Computed values

| crystal | symmetry | case | theory | remark | result |
|---|---|---|---|---|---|
| zinc cadmium mercury telluride (Zn₂CdHg₃Te₆) | Cm | - | PBEsol | - | volume 32.2 Å³ per atom |
| Ge3 Si4 Sn1 | P3m1 | neutral germanium self-interstitial (Geᵢ), 32-atom cell | PBEsol | - | density of states within about 0.4 eV of the Fermi level 0.158 states/eV per atom |
| tantalum titanium niobium oxide (TaTi₂NbO₈) | Pmmm | - | PBEsol | doubtful | formation energy -2.92 eV per atom |
| As1 In2 P1 | R3m | neutral arsenic vacancy (V_As), under +3% of biaxial strain in the (0001) plane ({111} on the underlying cubic axes), 28-atom cell, from the pure elements | PBEsol | doubtful: it includes the strain energy of another functional's geometry | formation energy 2.77 eV |
| vanadium disilicide (VSi₂) | P3₁12 | arsenic substituting for silicon (As_Si), 1 in 18 | PBE | - | density of states within about 0.4 eV of the Fermi level 0.477 states/eV per atom |
| zircon-type ZrSiO₄ | - | (110) slab, 4.7 Å film | PBE | - | ionization potential 7.77 eV |
| titanium indium oxide (TiInO₃) | R3c | - | SevenNet-0 (machine-learned potential) | - | volume 11.9 Å³ per atom |
| La-Ni-Al compound LaNi₄Al | P6̄m2 | tin substituting for aluminum (Sn_Al), 1 in 6 | PBEsol | - | density of states within about 0.4 eV of the Fermi level 0.665 states/eV per atom |
| As1 B6 N3 P2 | P31m | - | HSE06 | - | theoretical band gap 1.16 eV |
| B1 C2 Hg3 Ru9 | P3̄m1 | - | MS2 | doubtful: it includes the strain energy of another functional's geometry | energy of mixing from Ru3HgC and Ru3HgB in the Pm-3m structure -0.760 meV/atom |
| Ge5 S1 Se1 Te3 | Cm | - | HSE06 | - | theoretical band gap 0.92 eV |
| Bi1 I6 Sb1 | R3̄ | - | PBE+D3(BJ) | - | energy of mixing from BiI3 and SbI3 in the R-3 structure 0.423 meV/atom |
| lithium phosphide (LiP₅) | Pna2₁ | (100) slab, 5.2 Å film | LDA | doubtful: it includes the strain energy of another functional's geometry | surface energy 0.79 J/m² |
| tin platinum selenide (SnPtSe₄) | P2/c | - | r2SCAN+rVV10 | doubtful: the gap is so narrow that the bands may be crossed or inverted | theoretical smallest direct gap 0.141 eV |
| tin silicide (Sn₂Si₃) | C2/m | - | BLYP | - | density of states within about 0.4 eV of the Fermi level 0.134 states/eV per atom |
| ramsdellite manganese dioxide | - | (100) slab, 18.1 Å film | PBE+U | not the ground state; doubtful: it includes the strain energy of another functional's geometry | surface energy 1.18 J/m² |